Calculations on BaNiO2 (space group Cmcm) with r²SCAN+rVV10 yield a G-modulus of 35 GPa and a Young modulus of 93 GPa.

With r²SCAN+rVV10, we obtain for MgHg3Se4 (space group I-42m, no. 121) a G-modulus of 13 GPa and a Young modulus of 37 GPa.

Calculations on FeGe2 (space group Fm-3m, no. 225) with DFT (r2SCAN) yield a largest local moment of 2.26 μB, a magnetization of 0.00 T, a modulus of the electron spin polarization P(EF) of 0.0 % and an energy advantage of parallel spin alignment over the best alternative arrangement of -62 meV per magnetic atom. Experiment gives FeGe2 (I4/mcm) an ordered moment of 1 μB (for Fe, 4.2 K, approximate).

Calculations on RbNa2Mn3P3 (space group P4/nmm, no. 129) with DFT (r2SCAN) yield a ρ of 3.44 g cm⁻³, an energy above the lowest-energy combination of other phases of 3 meV/atom and a cohesive energy of 3.21 eV atom⁻¹.

With DFT (r2SCAN), we obtain for ScSi2 (space group Cmcm, no. 63) a ρ of 3.33 g cm⁻³, an energy above the lowest-energy combination of other phases of 73 meV/atom, a cohesive energy of 4.96 eV atom⁻¹ and a DOS(EF) of 0.35 per eV per atom.

With DFT (r2SCAN), we obtain for Rb2Zr4O9 (space group R3m, no. 160) a net magnetization of 0.00 μB/atom.

With DFT (r2SCAN), we obtain for Mg3Ru4Sb3 (space group I4/mmm, no. 139) a calculated band gap of 0.00 eV.

Calculations on LiV2O4 (space group P2/m, no. 10) with r²SCAN+U yield a largest local moment of 1.40 μB, a magnetization of 0.54 T, a modulus of the electron spin polarization P(EF) of 100 % and an energy advantage of parallel spin alignment over the best alternative arrangement of 21 meV per magnetic atom.

With DFT (r2SCAN), we obtain for KAgCd3S4 (space group Cm, no. 8) a V/N of 25.6 Å^3/atom.

With PBEsol, Reuss's bound at 300 K, we obtain for U2Mo3Si4 (space group P21/c) a PBEsol Reuss bulk modulus KR at 300 K of 171 GPa.

With DFT (r2SCAN), we obtain for Ti4MnBeSi2 (space group I4/mcm) a net magnetization of 0.00 μB/atom.

With DD-r²SCANH with spin-orbit coupling, we obtain for matlockite (PbClF) a difference between the lowest direct and fundamental band gaps (E_dir − Eg) in DD-r2SCANH of 0.06 eV.

Calculations on CdAs (space group P21/c) with r²SCAN+rVV10 yield a ρ of 6.25 g cm⁻³, a cohesive energy of 2.31 eV atom⁻¹ and a DOS(EF) of 0.007 per eV per atom. When CdAs (orthorhombic, Pbca) is measured, the density is 6.63 g/cm³.

With hybrid DFT (HSE06), we obtain for vacancy-ordered double perovskite Cs2SnCl6 (space group Fm-3m) a calculated minimum direct band gap of 3.94 eV. In the lab, it shows a band gap of 3.9 eV (vacancy-ordered double perovskite).

Calculations on Na2AgHgF6 (space group P21/c, no. 14) with DFT (r2SCAN) yield a largest local moment of 0.56 μB, a magnetization of 0.00 T and an energy advantage of parallel spin alignment over the best alternative arrangement of -1 meV per magnetic atom.

With r²SCAN+U, we obtain for Pb3Ni2O4(PO4)2 (space group C2/m, no. 12) a V/N of 13.2 Å^3/atom.